Computed values

- NiAl (Pm-3m), randomly placed Cl atoms on Ni sites, 11.8 per 100 lattice sites, or 24% of the Ni sites: PBEsol (remark: the lattice partly rebuilt itself on relaxing; a cell changed shape, which a film might not allow) root-mean-square displacement of the atoms from their lattice sites 1.02 Å, largest principal strain against the perfect crystal at equal volume (in any cell, uncertain by up to 2 points) 20.9 %